Calculated properties

r²SCAN+rVV10 with HSE06 band edges run on P63/mmc Nb4AlC3(0001) on Fm-3m CaF2(110) (remark: this method failed a lab check: a barrier's change between two metals on one substrate) finished: Φ_Bn = 2.79 eV, Φ_Bp = 6.70 eV
r²SCAN+rVV10 with HSE06 band edges run on Fm-3m NiSi2(110) on C2/c LuNbO4(010) (remark: this method failed a lab check: a barrier's change between two metals on one substrate) finished: Φ_Bn = 0.51 eV, Φ_Bp = 4.69 eV
r²SCAN with HSE06 band edges run on RhO2 on AlGaN2(10-10) (remark: this method failed its lab check) finished: Φ_Bn = 2.32 eV, Φ_Bp = 1.86 eV
r²SCAN with HSE06 band edges run on TaSi2 on Si(111), with segregated Ti (remark: this method failed its lab check) finished: Φ_Bn = 0.48 eV, Φ_Bp = 0.63 eV
r²SCAN with HSE06 band edges run on Si(111)/RhSi interface, with Mg segregated at the interface (remark: this method failed its lab check) finished: Φ_Bn = 0.70 eV, Φ_Bp = 0.42 eV
r²SCAN+rVV10 with HSE06 band edges run on Pt(111)/β-NaFeO2-structured MgSiN2(100) interface finished: Φ_Bn = 3.66 eV
r²SCAN with HSE06 band edges run on ZnO(10-10)/ZrMo2 interface (remark: this method failed its lab check) finished: Φ_Bn = -0.15 eV, Φ_Bp = 2.64 eV
r²SCAN+rVV10 with HSE06 band edges run on Rh(111)/GeO2(0001) (quartz type) interface finished: Φ_Bn = 0.58 eV
r²SCAN+rVV10 with HSE06 band edges run on TiAl(101)/ZrO2(210) (polar orthorhombic hafnia type) interface finished: Φ_Bn = 1.29 eV
r²SCAN with HSE06 band edges run on AlN(000-1)/BePd interface (remark: this method failed its lab check) finished: Φ_Bn = 2.48 eV, Φ_Bp = 3.12 eV
r²SCAN+rVV10 with HSE06 band edges run on MoP(10-11) (P-6m2)/Zn2SnO4(100) (Imma) [spinel (110)] stack (remark: this method failed a lab check: a barrier's change between two metals on one substrate) finished: Φ_Bn = 0.36 eV, Φ_Bp = 2.46 eV
r²SCAN with HSE06 band edges run on Ge(111)/PtSn2 interface (remark: this method failed its lab check) finished: Φ_Bn = 0.74 eV, Φ_Bp = -0.09 eV
r²SCAN with HSE06 band edges run on Rh3Se8 on ZnSe(001) (remark: this method failed its lab check) finished: Φ_Bn = 1.69 eV, Φ_Bp = 0.60 eV
r²SCAN with HSE06 band edges run on TaC on InGaP2(001) (remark: this method failed a lab check: a barrier's change between two contacts on one III–V crystal; this method failed a lab check: a barrier's change between two nitrides or other such compounds on Si or Ge) finished: Φ_Bn = 0.69 eV, Φ_Bp = 1.04 eV
r²SCAN+rVV10 with HSE06 band edges run on Ir(100)/1L GeSe junction (remark: the sheet didn't stay whole; this method failed a lab check: a barrier's change between two contacts, against spectra) finished: Φ_Bn = 0.555 eV, Φ_Bp = 1.315 eV
HSE06 run on NiSi(100)/Si(111) interface with interstitial Cl, 1.3×10¹⁴ cm⁻² (remark: another sort of site lies lower; a lone dopant may differ; an idealized interface; the same calculation in r2SCAN failed its lab check) finished: n-type Schottky barrier height = 0.62 eV, Φ_Bp = 0.53 eV
r²SCAN+rVV10 with HSE06 band edges run on Co2AlSi2(11-20) (P-3m1)/Ag2MoO4(110) (Fd-3m) stack (remark: this method failed a lab check: a barrier's change between two metals on one substrate) finished: Φ_Bn = 1.48 eV, Φ_Bp = 2.02 eV
r²SCAN with HSE06 band edges run on ScSi on 3C-SiC(001) (remark: this method failed its lab check) finished: Φ_Bn = 0.41 eV, Φ_Bp = 1.81 eV
r²SCAN with HSE06 band edges run on AlGaN2(000-1)/Ti2AlN interface (remark: this method failed its lab check) finished: Φ_Bn = 0.08 eV, Φ_Bp = 4.10 eV
r²SCAN+rVV10 with HSE06 band edges run on LaS(100) (Fm-3m)/GeSe(100) (Pnma) stack (remark: this method failed a lab check: a barrier's change between two metals on one substrate) finished: Φ_Bn = 0.03 eV, Φ_Bp = 1.30 eV
r²SCAN with hybrid band edges run on a-Ti0.5Y0.5O1.27N0.32/4H-SiC insulator-semiconductor interface (remark: a learned potential made the glass; this method failed a lab check: barrier for electrons) finished: conduction-band offset ΔE_c (insulator relative to the semiconductor) = -0.381 eV
r²SCAN+rVV10 with HSE06 band edges run on Ibam Ti6Ge5(010) on Pm-3m SrMnO3(110) (remark: this method failed a lab check: a barrier's change between two metals on one substrate) finished: Φ_Bn = 0.05 eV, Φ_Bp = 1.90 eV
r²SCAN with hybrid band edges run on a-Ta0.8Hf0.2O2.4/Si insulator-semiconductor interface (remark: a learned potential made the glass; this method failed its lab check) finished: conduction-band offset ΔE_c (insulator relative to the semiconductor) = 0.669 eV, valence-band offset ΔE_v (hole barrier) = 3.971 eV
r²SCAN with hybrid band edges run on a-Al0.7Si0.3O0.66N0.66/GaN insulator-semiconductor interface (remark: a learned potential made the glass; this method failed a lab check: barrier for electrons) finished: conduction-band offset ΔE_c (insulator relative to the semiconductor) = 1.974 eV